Calculated properties

Crystal, Symmetry, Functional, Vibrational frequency with the highest IR intensity [cm-1], IIR of the strongest band [km/mol], Total infrared intensity [km/mol], Frequency of the highest polar LO mode [cm-1], measured
CaAlSiH, P3m1, DFT-r2SCAN, 760, 3547, 7948, 1376, -
YZnPO, R-3m, DFT-r2SCAN, 294, 984, 3273, 578, -
Sr5Cu2O8, I4/mmm, DFT-r2SCAN, 536, 2631, 7210, 605, -
zinc blende magnesium sulphide, -, DFT-r2SCAN, 336, 757, 757, 433, "MgS (NaCl type, Fm-3m): zone-centre LO phonon = 430 cm⁻¹"
Bi2OS2, Cmc21, DFT-r2SCAN, 97, 1862, 5665, 490, -
Mg2FeTeO6, P1, r2SCAN+U and HSE06, 505, 760, 6303, 752, -
alpha-BaV2(P2O7)2, -, r2SCAN+U and HSE06, 1094, 2131, 19133, 1242, -
RbMgPO4·6H2O, Pmn21, r2SCAN+rVV10 and r2SCAN, 3185, 4082, 33788, 3550, -
Tm2Ru2O7, Fd-3m, PBEsol+U, 591, 5057, 11045, 703, -
Ba2Bi2O7, Imma, DFT-r2SCAN, 308, 1395, 8812, 625, -
Pr3WO6(BO3), P63, DFT-r2SCAN, 1307, 2417, 13442, 1342, -
MoTeSe, R3m, r2SCAN+rVV10 and r2SCAN, 262, 154, 190, 325, -
FeCr2Se4, C2/m, r2SCAN and PBEsol+U, 251, 461, 1313, 287, -
CaGeTe2, Pm, r2SCAN+rVV10 and r2SCAN, 84, 464, 1159, 208, -
ditellurium pentoxide (Te2O5), P21, DFT-r2SCAN, 660, 1075, 6720, 827, -
LiMoS2, P-1, DFT-r2SCAN, 326, 351, 1110, 445, -